Sn3Mg4 [Immm], 1 GPa / HISS / volume: 23 Å^3/atom
TiTa2Ge2 [P4/mbm] / SCAN / ΔHf: -0.5 eV/atom
Li2RbCsTe2 [P4mm] / LDA / calculated bandgap: 2.2 eV
Al5AgTi4 [P4/mmm] / MS1 (remark: doubtful: it includes the strain energy of another functional's geometry) / ΔHf: -0.4 eV/atom
GaPdRhFe [F-43m] / PET-OMat-S (machine-learned potential) / ΔHf: -0.4 eV/atom
Cu2NiFe [I-4m2] / EAM (force field) (remark: without LO-TO splitting) / highest optical phonon frequency at Γ: 286 cm⁻¹
WMg6 [Fm-3m] / r2SCAN / Hill-averaged Poisson ratio: 0.284 / aggregate compressional wave velocity VP: 5.160 km s⁻¹ / vt (polycrystal): 2.833 km s⁻¹ / elastic-constant Debye temperature TD: 337.0 K
Cd2ZnC10N4O8H14Cl4 [P-1] / r2SCAN+rVV10 (remark: doubtful) / reciprocal of the direction-averaged inverse hole effective mass: 2.844 mₑ
SnGeSc4S8 [R3m] / HSE06 / ρ: 3.182 g/cc / mean nearest-neighbour (NN) spacing: 2.500 Å / unit-cell parameter a: 7.517 Å / c-axis length: 20.08 Å / average of the 4 shortest interatomic distances from the S site: 2.625 Å
Pt2CoFe3 [C2/m] / SevenNet-0 (machine-learned potential) / volume: 13 Å^3/atom
Bi2Si3O9 [P6_3/m] / WC / calculated bandgap: 3.7 eV
PdZr6Se2 [P-62m], 10 GPa / PBEsol / volume: 18 Å^3/atom
AlZn3ScO6 [R3m], -0.75% (11-20) biaxial strain / r2SCAN / strain energy per atom: 1.128 meV/atom / half-trace of the in-plane stress tensor (compression negative): -2.018 GPa
In4NAs3 [P3m1] / AM05 / DOS near EF (about ±0.2 eV): 0.096 states/eV per atom
Ni8Pt2Co [C2/m], +1% (010) biaxial strain / r2SCAN / magnetization M: 0.8 μ_B/atom
CH7Al3O [P-1] / rVV10 / calculated bandgap: 2.1 eV
ZnNi2AgSc4 [R-3m] / r2SCAN+rVV10 / DOS near EF (about ±0.2 eV): 0.685 states/eV per atom
GaSe [I4/mmm] / MS0 / ΔHf: -0.3 eV/atom; vs experiment: GaSe (phase not stated): formation enthalpy = -161.2 kJ/mol, or -0.8354 eV/atom
Cu2Ge [Fm-3m] / SevenNet-l3i5 (machine-learned potential) / volume: 15 Å^3/atom
GeSn3S5Te3 [P3m1], keeping the ZrSn3S5Te3 lattice / r2SCAN+D3(BJ) / mean nearest-neighbour (NN) spacing: 2.668 Å / average of the 3 shortest interatomic distances from the Ge site: 2.560 Å
AuCd2GaS4 [I-42m] / r2SCAN / volume: 23 Å^3/atom
Fe3Se [Cmcm] / HISS / magnetization M: 2.4 μ_B/atom
Nb6Mg3Ag [Amm2] / HSE06 / DOS near EF (about ±0.2 eV): 0.579 states/eV per atom
wurtzite HgS [P63mc] / HSE06 / calculated minimum direct band gap: 0.454 eV; vs experiment: HgS (red, P3121): band gap = 2.07 eV
Sc2OS2 [P4/nmm], +1.2% biaxial strain in the (001) plane / HSEsol / calculated bandgap: 0.6 eV
Ni11Hf9 [I4/m], 4 GPa / r2SCAN+SOC / calculated bandgap: 0.0 eV
CuMgRbTe2 [I-4m2], +1% uniaxial strain parallel to [110] / PBEsol / calculated minimum direct band gap: 1.604 eV
ZnNi6Mn [P-6m2], -2.4% uniaxial strain parallel to [1-100] / PBEsol / DOS near EF (about ±0.2 eV): 1.066 states/eV per atom / spin polarisation in the vicinity of the Fermi level: -28.86 % / largest local spin magnetic moment μ_spin: 3.001 μB / uniaxial stress σ (positive in tension): -5.805 GPa
Cu2Sn2P3Sb [C2] / r2SCAN / volume: 23 Å^3/atom
CdSn2Se3 [Immm] / HSE06 (remark: doubtful: it includes the strain energy of another functional's geometry) / ΔHf: -0.5 eV/atom
CoPd3Fe3 [R3m] / PBEsol / magnetization M: 1.6 μ_B/atom
ZnMgO2 [C2/m], -3% (001) biaxial strain / HSE06 / calculated bandgap: 4.2 eV; vs experiment: Mg0.5Zn0.5O (alloy): band gap = 4.5 eV (film, metastable solid solution)